Crystal & System & Theory & Remark & Result \\
\hline
amorphous In-Ga-Zn oxide (In:Ga:Zn = 1:3:2) & H atom (neighbours Zn at 1.60 Å (which has 3 O), Ga at 1.95 Å (4 O); nearest O at 2.46 and 2.52 Å) at an O vacancy holding one H (charge 0; as H on metal; the missing O was bonded to 2 Ga and 1 Zn; nearest metals Ga at 1.9 Å, Zn at 1.9 Å, Ga at 2.5 Å, Ga at 3.2 Å and In at 3.4 Å) & HSE06 on r²SCAN geometries & not checked against measurements; a learned potential made the glass; this form is never the stable one in HSE06 & isotropic ¹H hyperfine coupling 7.9 MHz; principal ¹H hyperfine value (smallest in size) 6.7 MHz; principal ¹H hyperfine value (middle in size) 7.2 MHz; principal ¹H hyperfine value (largest in size) 9.9 MHz \\
m-hafnium oxide & point defect B$_\text{i}$, μ$_{tot}$(q = +2) = 1 μB, μ$_{tot}$(q = +1) = 0 μB, q = +2 in a metastable atomic configuration & r2SCAN & one charge is never the lowest (negative U); such barriers missed their lab check, and real ones can be far lower & classical capture barrier from the configuration-coordinate curves (electron capture at charge +2) 0.22 eV; Marcus capture barrier (electron capture at charge +2) 0.15 eV \\